DFT results

BaNH [P4/nmm, No. 129] was studied in hybrid DFT (HSE06), where its computed smallest direct band-gap energy Eg,dir equals 2.54 eV.